DFT results

When CFe<sub>3</sub>Pd (No. 221) is calculated with HISS, the lowest optical phonon at the zone centre (negative if imaginary) is 134.7 cm⁻¹. We ran DFT (r2SCAN) on AgO<sub>2</sub>Sr (No. 12) (uniaxial strain ∥ [001]: -1.2%) and found that its lowest optical phonon at the zone centre (negative if imaginary) is 58.62 cm⁻¹. When MnV<sub>3</sub> (No. 65) is calculated with DFT-PBEsol, the lowest optical phonon at the zone centre (negative if imaginary) is 138.6 cm⁻¹. We ran DFT (r2SCAN) on Zn2ZrO4 (Imma) and found that its lowest optical phonon at the zone centre (negative if imaginary) is 44.80 cm⁻¹. We ran PET-MAD-S 1.6+D3(BJ) (machine-learned potential) on Hg<sub>4</sub>Mg<sub>3</sub>Se<sub>2</sub>Te<sub>5</sub> (No. 160) and found that its lowest optical phonon at the zone centre (negative if imaginary) is 13.55 cm⁻¹. We ran DFT (r2SCAN) on Sc2S3 (C2/m) (-0.75% uniaxial strain along [010]) and found that its lowest optical phonon at the zone centre (negative if imaginary) is 84.44 cm⁻¹, its mean electronic relative permittivity is 7.173 and its long-wavelength refractive index (mean over directions) is 2.678. When BaRhAl4Si2 (P4/mmm) is calculated with PET-OMat-S (machine-learned potential), the lowest optical phonon at the zone centre (negative if imaginary) is 70.63 cm⁻¹. When Ca<sub>2</sub>CuHgP<sub>2</sub> (No. 187) is calculated with DFT (LDA), the lowest optical phonon at the zone centre (negative if imaginary) is -129.9 cm⁻¹. When ZnSiSb2 (I-42d) (+0.5% biaxial strain in the (100) plane) is calculated with SevenNet-0+D3(BJ) (machine-learned potential), the lowest optical phonon at the zone centre (negative if imaginary) is 36.65 cm⁻¹. When Hf<sub>2</sub>O<sub>6</sub>Ti (No. 162) is calculated with SevenNet-0 (machine-learned potential), the lowest optical phonon at the zone centre (negative if imaginary) is 14.88 cm⁻¹. When CoRuSi<sub>3</sub>V (No. 160) is calculated with DFT (r2SCAN), the lowest optical phonon at the zone centre (negative if imaginary) is 158.6 cm⁻¹. We ran PET-OMat-S (machine-learned potential) on AsGa<sub>4</sub>Sb<sub>3</sub> (No. 156) (same cell size and shape as In<sub>4</sub>AsSb<sub>3</sub>) and found that its lowest optical phonon at the zone centre (negative if imaginary) is 37.39 cm⁻¹. We ran hybrid DFT (HSE06) on Ag<sub>2</sub>In<sub>4</sub>Ni (No. 166) and found that its lowest optical phonon at the zone centre (negative if imaginary) is 58.95 cm⁻¹. We ran PET-OMAD-S (machine-learned potential) on Ag<sub>3</sub>MoRu<sub>3</sub>W (No. 38) and found that its lowest optical phonon at the zone centre (negative if imaginary) is 84.48 cm⁻¹. When Al<sub>3</sub>As<sub>4</sub>B<sub>3</sub>Sb<sub>2</sub> (No. 156) (+0.75% equibiaxial strain in (0001)) is calculated with SevenNet-l3i5+D3(BJ) (machine-learned potential), the lowest optical phonon at the zone centre (negative if imaginary) is 33.97 cm⁻¹. When Cr3Si-type PtTi<sub>3</sub> (at 3 GPa) is calculated with DFT (r2SCAN), the lowest optical phonon at the zone centre (negative if imaginary) is 119.5 cm⁻¹.